## In3 Ru1 (space group P4₂/mnm), +1.2% shear deformation between [001] and [110]
HSE06 results
calculated Eg^dir: 1.110 eV

## As1 Ga1 S1 Zn1 (space group R3m), +1.5% (0001) biaxial strain
mTASK results
calculated Eg^dir: 2.306 eV

## Ca1 Ga1 In1 S4 (space group P4/nbm)
r2SCAN results
calculated Eg^dir: 2.829 eV

## ordered GaP₀.₂₅As₀.₂₅Sb₀.₅ (space group Amm2)
TASK results
calculated Eg^dir: 0.840 eV

## silicon monosulfide (space group Cmc2₁), +1% (010) biaxial strain
HSE06+D3(BJ) results
remark: doubtful
calculated Eg^dir: 0.774 eV

## Al1 F9 Sc2 (space group P-3m1), -2.4% (0001) biaxial strain, out-of-plane dimension fixed
LDA results
calculated Eg^dir: 6.912 eV

## Hf1 Pt1 S3 Se1 (space group Cm)
r2SCAN results
calculated Eg^dir: 0.831 eV

## chalcopyrite ZnSnP2 (space group I-42d), -3% uniaxial strain along [110]
r2SCAN results
calculated Eg^dir: 1.107 eV
experiment: unstrained ZnSnP2 (I-42d): band gap 1.45 eV (298 K)

## K1 O2 Tl1 (space group P-3m1), in the unit cell of KInO₂
WC results
calculated Eg^dir: 1.268 eV

## Zn2Sb2O7 (space group C2/m)
HSE06 results
calculated Eg^dir: 3.688 eV
Hill-averaged shear modulus GH: 30.95 GPa
Young's modulus E in the Hill approximation: 82.90 GPa
ν_VRH: 0.339
longitudinal wave velocity of the polycrystalline aggregate: 5.011 km/s
S-wave velocity of the polycrystalline material: 2.472 km/s

## Mg1 S3 Zn2 (space group I-4m2), +2.25% shear deformation between [001] and [110]
r2SCAN results
calculated Eg^dir: 2.994 eV

## Al1 Ca2 N1 O2 (space group Cmc2₁)
HSE06 results
calculated Eg^dir: 3.624 eV

## MgLaCuP2 (space group P3m1), on the lattice of MgYCuP2
HSE06 results
calculated Eg^dir: 1.676 eV

## Al2 B1 P3 (space group I-4m2)
PBEsol results
calculated Eg^dir: 0.896 eV

## Zn5S2Se2Te (space group R3m)
HISS results
calculated Eg^dir: 1.660 eV

## Cd6 S5 Se1 (space group R3m)
PBEsol results
calculated Eg^dir: 0.689 eV